First-principles data

Formula  Symmetry  Case  Functional  Remark  Result
Ni₃InSnSe₂  R-3m  neutral Se interstitial, supercell size: 28 atoms  r2SCAN-L  -  N(E) within ~0.4 eV of EF 0.453 states/eV per atom
Zr₅Sn₃S  P6₃/mcm  neutral S vacancy, supercell size: 36 atoms  HSE  doubtful: the average over energy may be far from the value at the Fermi level itself, and can even change the other way  N(E) within ~0.4 eV of EF 0.397 states/eV per atom
Pt₃Si  Pnma  Ga on the Si site, site fraction 1/8  r2SCAN+rVV10+SOC  -  N(E) within ~0.4 eV of EF 0.315 states/eV per atom
Ca9In4N  P-1  neutral Ca interstitial, 28-atom cell  HSE  -  N(E) within ~0.4 eV of EF 0.578 states/eV per atom
HfNbN₂  Pbcm  neutral Hf vacancy, supercell size: 32 atoms  HSE  -  N(E) within ~0.4 eV of EF 0.245 states/eV per atom
palladium phosphide sulfide (PdPS)  P2₁3  -  GGA-PBEsol  -  N(E) within ~0.4 eV of EF 0.457 states/eV per atom; Hill shear modulus 45.75 GPa; E_VRH 122.8 GPa; second-order elastic constant C11 205.5 GPa; second-order elastic constant C12 92.45 GPa; second-order elastic constant C44 39.71 GPa
Sr₃Fe₂GaO₉  P-3m1  -  GGA-PBEsol  -  N(E) within ~0.4 eV of EF 0.259 states/eV per atom; electron spin polarization in an energy window around EF -24.03 %; highest spin moment of any atom 2.425 Bohr magnetons
La₃Pt₇Ag₂  C2/m  neutral Ag vacancy, supercell size: 36 atoms  GGA-PBEsol  -  N(E) within ~0.4 eV of EF 0.552 states/eV per atom
Mg₃Y₃Au₂Ga  P-62m  neutral Au on the Y site, supercell size: 27 atoms  r²SCAN  -  N(E) within ~0.4 eV of EF 0.581 states/eV per atom
CdI2-type zirconium ditelluride  -  Ba on the Zr site, site fraction 1/9  HSE  -  N(E) within ~0.4 eV of EF 0.251 states/eV per atom
Ni₃Au₃Te₈  R-3m  Ga on the Au site (4-fold site), site fraction 1/6  BLYP  -  N(E) within ~0.4 eV of EF 0.632 states/eV per atom
MgIrZn₂O₆  R3  neutral interstitial Li, supercell size: 40 atoms  OFR2  -  N(E) within ~0.4 eV of EF 0.538 states/eV per atom
NbV₄Pt₅  P4/mmm  Fe on the Pt site (site 3 of 3), x_Fe = 20%  mBEEF  -  N(E) within ~0.4 eV of EF 0.854 states/eV per atom
D022 VAl3  I4/mmm  -  WC  -  N(E) within ~0.4 eV of EF 0.297 states/eV per atom
SrMg₂Au  Cmcm  La on the Sr site, site fraction 1/8  HSE  -  N(E) within ~0.4 eV of EF 0.468 states/eV per atom
ZnCu₃O₄  Pm-3m  -  vdW-DF-C09  -  N(E) within ~0.4 eV of EF 0.537 states/eV per atom; Hill shear modulus 60.30 GPa; E_VRH 164.5 GPa; ω_max(Γ) of the simulation cell 490.5 cm^-1; Poisson's ratio νH in the Hill approximation 0.364; longitudinal wave speed cL in a polycrystal 6.285 km s⁻¹
Mg₃In₂Sn₃  P-1  Cd on the Sn site (next to 4 In, 6 Mg and 2 Sn), site fraction 1/12  HSE  doubtful: the cells may differ in a second way, such as a distortion that only some of them made, so their differences needn't come from the stated change  N(E) within ~0.4 eV of EF 0.334 states/eV per atom
Pt₃SSe₂Te₃  Cm  -  HSE  -  N(E) within ~0.4 eV of EF 0.192 states/eV per atom
InAu₂Bi  Pmmn  neutral Au on the Bi site, supercell size: 32 atoms  HSE  -  N(E) within ~0.4 eV of EF 0.339 states/eV per atom
Ge2Si2C  Cm  -  GFN1-xTB (tight binding)  -  N(E) within ~0.4 eV of EF 0.064 states/eV per atom
Co₇Al  Fm-3m  neutral Al on the Co site (next to 12 Co), supercell size: 32 atoms  r²SCAN  -  N(E) within ~0.4 eV of EF 0.647 states/eV per atom; electron spin polarization in an energy window around EF -56.30 %; highest spin moment of any atom 1.905 Bohr magnetons
MgTi₂Sn  P4/mmm  Pb on the Mg site, site fraction 1/8  GGA-PBEsol  -  N(E) within ~0.4 eV of EF 0.976 states/eV per atom
YbNiSb half-Heusler  -  Co on the Ni site, site fraction 1/8  GGA-PBEsol  doubtful  N(E) within ~0.4 eV of EF 4.156 states/eV per atom; electron spin polarization in an energy window around EF -33.42 %; total spin moment per cell 4.314 Bohr magnetons; highest spin moment of any atom 1.085 Bohr magnetons
Y₄P₃Se  I4/mmm  Bi on the Y site (next to 5 P and 1 Se), site fraction 1/16  HSE  -  N(E) within ~0.4 eV of EF 0.188 states/eV per atom